DFT results

compound & symmetry & system & theory & remark & work function [eV] & measured \\
\hline
Ge3C & P-6m2 & (11-20) surface, 5.4 Å film & DFT (LDA) & - & 4.73 & - \\
hexagonal Cu3Sn (0001) surface & P6_3/mmc & 6.4 Å thick & DFT-PBEsol & - & 4.64 & - \\
tetragonal TiNiSi (100) surface & P4/nmm & 3.6 Å thick & DFT (LDA) & - & 4.11 & - \\
CdI2-type PtSe2 & - & 2D form, 5 layers thick & DFT-r2SCAN & doubtful & 4.84 & - \\
rutile VO2 (100) surface & - & 11.4 Å thick & DFT (LDA) & doubtful & 6.08 & VO2 (P21/c): work function = 4.81 eV \\
rhombohedral AuAg (11-20) surface & R-3m & 8.8 Å thick & DFT-PBE & - & 4.50 & - \\
Pt3In2 & P63/mmc & (0001) surface, 20.6 Å film & PW91 & - & 4.81 & - \\
tetragonal BaPtSi3 (100) surface & I4mm & 6.6 Å thick & DFT-r2SCAN & - & 3.63 & - \\
tetragonal BaFe2S4 (100) surface & I4/m & 7.3 Å thick & DFT (LDA) & doubtful & 4.70 & - \\
monoclinic Ag3In (100) surface & C2/m & 15.1 Å thick & DFT-r2SCAN & - & 4.25 & - \\
B27 TiSi (010) surface & - & 5.4 Å thick & DFT-PBEsol & - & 4.16 & - \\
tetragonal TiVO4 (100) surface & I-4m2 & 3.8 Å thick & DFT-PBE & - & 4.76 & - \\